Simulation summary

Ir(hfac)(CO)2 adsorbed on Ir(111) precovered with 23.0 B per nm², 1.61 nm² cell, hfac: hexafluoroacetylacetonate by optB88-vdW//rev-vdW-DF2 (remark: the same calculation in rev-vdW-DF2 missed its lab check on clean surfaces; the surface itself rearranges; the layer rearranges into a higher form than its reference, and a lower one may exist; the layer has a lower arrangement that the search missed; the search may have missed a lower arrangement of the layer) → adsorbate binding energy (negative = attractive) -3.73 eV, adsorption energy penalty vs. the clean surface (positive = weaker binding) -0.89 eV
MeOH adsorbed on β-Si3N4(10-10) with 4.5 NH2 and 4.5 NH per nm², intact molecule, surface coverage 0.76 nm^-2 by rev-vdW-DF2//r2SCAN+rVV10 (remark: not checked against measurements) → electronic adsorption energy ΔE_ads, exothermic negative -0.65 eV
TiBr4 adsorbed on H-terminated Si(111), with one H on each top Si atom, intact molecule, surface coverage 0.87 nm^-2 by HSE06-D3//r2SCAN+rVV10 (remark: not checked against measurements) → electronic adsorption energy ΔE_ads, exothermic negative -0.60 eV
AlH3(N(CH3)3) adsorbed on Mo(110) precovered with 5.3 I per nm², periodic surface cell of 1.12 square nanometres by RPBE//rev-vdW-DF2 (remark: the same calculation in rev-vdW-DF2 missed its lab check on clean surfaces; it may split as it lands) → adsorbate binding energy (negative = attractive) -0.98 eV
HI adsorbed on Si-terminated TaSi2(10-12) precovered with 7.9 Si per nm², 1.53 nm² cell by RPBE//rev-vdW-DF2 (remark: the same calculation in rev-vdW-DF2 missed its lab check on clean surfaces) → adsorbate binding energy (negative = attractive) 0.12 eV, adsorption energy penalty vs. the clean surface (positive = weaker binding) 0.08 eV
WF6 adsorbed on the hydroxylated (-111) surface of monoclinic ZrO2 carrying 2.3 terminal OH, 2.3 bridging OH and 2.3 H2O per nm², intact molecule, surface coverage 0.75 nm^-2 by ωB97M-V//r2SCAN+rVV10 (remark: not checked against measurements; partly dissociated, with a bond stretched by over 18%; a bond of the surface opens) → electronic adsorption energy ΔE_ads, exothermic negative -2.83 eV
CF2 on a GaN(10-10) slab terminated by one OH per top Ga atom and one H per top N atom, intact molecule, surface coverage 1.01 nm^-2 by HSE06-D3//r2SCAN+rVV10 (remark: not checked against measurements; at best metastable, as a reacted form is lower in r2SCAN+rVV10; a bond of the surface opens) → electronic adsorption energy ΔE_ads, exothermic negative -1.05 eV
CF3C(O)CCOH/Rh(100) adsorption system by RPBE//rev-vdW-DF2 (remark: the same calculation in rev-vdW-DF2 missed its lab check) → adsorbate binding energy (negative = attractive) -2.83 eV, formation energy w.r.t. H2O(g) + CH4(g) + HF(g) + H2(g) 8.20 eV
atomic Cl adsorbed on Ni-terminated δ-Ni2Si(100) (axes b < a < c) precovered with 22.9 Ni per nm², 1.05 nm² cell by rev-vdW-DF2 (remark: this method missed its lab check on clean surfaces) → adsorbate binding energy (negative = attractive) -3.81 eV, adsorption energy penalty vs. the clean surface (positive = weaker binding) -0.25 eV
AlCl3 on the Al/Ir-terminated (110) surface of IrAl at an initial CH2CHCH2 coverage of 2.9 nm⁻², periodic surface cell of 1.02 square nanometres by r2SCAN+rVV10//rev-vdW-DF2 (remark: the same calculation in rev-vdW-DF2 missed its lab check on clean surfaces) → adsorbate binding energy (negative = attractive) -2.82 eV, adsorption energy penalty vs. the clean surface (positive = weaker binding) -0.53 eV
Cl2 on Si0.5Ge0.5(100) where every dimer has OH on its Si atom and H on its Ge atom, these alternating sides along the row, intact molecule, surface coverage 0.82 nm^-2 by RPBE-D3//r2SCAN+rVV10 (remark: not checked against measurements; one random arrangement of the alloy; at best metastable, as a reacted form is lower in r2SCAN+rVV10) → electronic adsorption energy ΔE_ads, exothermic negative -0.35 eV
CO on the Al/Rh-terminated (110) surface of RhAl at an initial Al(CH3) coverage of 4.0 nm⁻², periodic surface cell of 1.01 square nanometres by rev-vdW-DF2 (remark: this method missed its lab check on clean surfaces) → adsorbate binding energy (negative = attractive) -1.87 eV, adsorption energy penalty vs. the clean surface (positive = weaker binding) 0.01 eV
CpH adsorbed on Al-terminated D023-ZrAl3(110) by optB88-vdW//rev-vdW-DF2 (remark: the same calculation in rev-vdW-DF2 missed its lab check) → adsorbate binding energy (negative = attractive) -1.25 eV, formation energy (reference species: CH4(g), H2(g)) 4.73 eV
H2O2 adsorbate on chlorinated P2_1/c HfO2(-111), 2.3 terminal and 6.9 bridging Cl nm⁻², intact molecule, surface coverage 0.76 nm^-2 by r2SCAN+rVV10 (remark: not checked against measurements) → electronic adsorption energy ΔE_ads, exothermic negative -0.45 eV
adsorbed SiCl4 on the Ni/Si-terminated (111) surface of NiSi at a cyclopentadienyl precoverage of 1.9 nm⁻², periodic surface cell of 1.54 square nanometres by RPBE//rev-vdW-DF2 (remark: the same calculation in rev-vdW-DF2 missed its lab check on clean surfaces) → adsorbate binding energy (negative = attractive) 0.22 eV
NH2 adsorbed on bare InAs(110), coverage 0.64 per nm², intact by RPBE-D3//r2SCAN+rVV10 (remark: the same calculation in r2SCAN+rVV10 missed its lab check) → electronic adsorption energy ΔE_ads, exothermic negative -1.40 eV
Si3H8* on Si-terminated C54-TiSi2(111) with 1.7 preadsorbed C6H6* per nm², periodic surface cell of 1.82 square nanometres by rev-vdW-DF2 (remark: this method missed its lab check on clean surfaces; a pose with a barely broken bond is lower; an adsorbed state may be short-lived; it may split as it lands) → adsorbate binding energy (negative = attractive) -0.63 eV
SiI2 adsorbed on the Si-terminated Mo3Si(110) surface pre-covered by 14.8 N nm⁻², periodic surface cell of 1.35 square nanometres by RPBE//rev-vdW-DF2 (remark: the same calculation in rev-vdW-DF2 missed its lab check on clean surfaces; the surface itself rearranges; the layer rearranges into a lower form than its reference; the layer has a lower arrangement that the search missed; may include a further rebuilding of the surface) → adsorbate binding energy (negative = attractive) 0.57 eV
AlI3/Al3Ti(110) (Al-terminated, Al precoverage 17.1 nm⁻²), periodic surface cell of 1.4 square nanometres by r2SCAN+rVV10//rev-vdW-DF2 (remark: the same calculation in rev-vdW-DF2 missed its lab check on clean surfaces; the surface itself rearranges) → adsorbate binding energy (negative = attractive) -1.40 eV
ClF3 adsorbed on hydroxylated wurtzite ZnO(0001), with 5.6 bridging OH per nm², coverage 0.92 per nm², intact by HSE06-D3//r2SCAN+rVV10 (remark: not checked against measurements; partly dissociated, with a bond stretched by over 18%; the slab has an unscreened polarization field; at best metastable, as a reacted form is lower in r2SCAN+rVV10; a bond of the surface opens) → electronic adsorption energy ΔE_ads, exothermic negative -1.80 eV
Si2Cl6* on Si-terminated tetragonal MoSi2(112) with I* preadsorbed at 4.8 nm⁻², periodic surface cell of 1.24 square nanometres by r2SCAN+rVV10//rev-vdW-DF2 (remark: the same calculation in rev-vdW-DF2 missed its lab check on clean surfaces) → adsorbate binding energy (negative = attractive) -0.44 eV, adsorption energy penalty vs. the clean surface (positive = weaker binding) 0.16 eV
Si3H8 adsorbed on Si-terminated NbSi2(10-12) precovered with 5.2 I per nm², 1.53 nm² cell by rev-vdW-DF2 (remark: this method missed its lab check on clean surfaces; an adsorbed state may be short-lived) → adsorbate binding energy (negative = attractive) -0.56 eV
Ti(NMe2)4 adsorbed on Ge(100)-(2×1), with one H on each dimer atom, intact molecule, surface coverage 0.78 nm^-2 by RPBE-D3//r2SCAN+rVV10 (remark: not checked against measurements) → electronic adsorption energy ΔE_ads, exothermic negative -0.62 eV
Zr(NEtMe)4 adsorbed on fluorinated bixbyite In2O3(111), with 3.4 bridging F per nm², intact molecule, surface coverage 0.56 nm^-2 by RPBE-D3//r2SCAN+rVV10 (remark: not checked against measurements; a bond of the surface opens) → electronic adsorption energy ΔE_ads, exothermic negative -1.97 eV
Hf(NEtMe)4 adsorbed on bare In0.5Ga0.5As(110), intact molecule, surface coverage 0.51 nm^-2 by HSE06-D3//r2SCAN+rVV10 (remark: the same calculation in r2SCAN+rVV10 missed its lab check; the alloy is an ordered stand-in) → electronic adsorption energy ΔE_ads, exothermic negative -2.11 eV
SiH2Cl2 adsorbed on the Si-terminated (111) face of CoSi2 after preadsorption of 3.6 CO species per nm², periodic surface cell of 1.12 square nanometres by rev-vdW-DF2 (remark: this method missed its lab check on clean surfaces) → adsorbate binding energy (negative = attractive) -0.45 eV, adsorption energy penalty vs. the clean surface (positive = weaker binding) -0.10 eV
O3 adsorbed on zinc-blende ZnS(110), with one H2S for each top Zn, a third of them split into SH and H, coverage 0.82 per nm², intact by rev-vdW-DF2//r2SCAN+rVV10 (remark: not checked against measurements; at best metastable, as a reacted form is lower in r2SCAN+rVV10) → electronic adsorption energy ΔE_ads, exothermic negative -0.47 eV
TiCpCl3 adsorbed on Al-terminated γ-TiAl(110) precovered with 6.6 H per nm², periodic surface cell of 1.37 square nanometres by optB88-vdW//rev-vdW-DF2 (remark: the same calculation in rev-vdW-DF2 missed its lab check on clean surfaces; the layer rearranges into a lower form than its reference) → adsorbate binding energy (negative = attractive) -1.94 eV
Co(iPr-amd)2 adsorbed on Co/Si-terminated CoSi(100) precovered with 0.6 iPr-amd per nm², 1.56 nm² cell, iPr-amd: N,N'-diisopropylacetamidinate by RPBE//rev-vdW-DF2 (remark: the same calculation in rev-vdW-DF2 missed its lab check on clean surfaces; an adsorbed state may be short-lived; may be bound too weakly, as this method favours another spin) → adsorbate binding energy (negative = attractive) 1.96 eV
HBr adsorbed on α-cristobalite SiO2(101) with 4.9 OCH3 per nm², coverage 0.61 per nm², intact by HSE06-D3//r2SCAN+rVV10 (remark: not checked against measurements; distant slab atoms move, so it may depend on the cell's size; at best metastable, as a reacted form is lower in r2SCAN+rVV10) → electronic adsorption energy ΔE_ads, exothermic negative -0.36 eV
RhF5 adsorbed on Si-terminated MnP-type RhSi(011) (axes b < a < c) precovered with 7.6 F per nm², 1.58 nm² cell by RPBE//rev-vdW-DF2 (remark: the same calculation in rev-vdW-DF2 missed its lab check on clean surfaces; the surface itself rearranges; the layer rearranges into a higher form than its reference, and a lower one may exist; an adsorbed state may be short-lived; the search may have missed a lower arrangement of the layer) → adsorbate binding energy (negative = attractive) -2.61 eV, adsorption energy penalty vs. the clean surface (positive = weaker binding) 2.86 eV
BCl3 on clean amorphous Al2O3, intact molecule, surface coverage 0.90 nm^-2 by ωB97M-V//r2SCAN+rVV10 (remark: not checked against measurements; one small patch, and a learned potential made the glass; at best metastable, as a reacted form is lower in r2SCAN+rVV10; a bond of the surface opens) → electronic adsorption energy ΔE_ads, exothermic negative -2.12 eV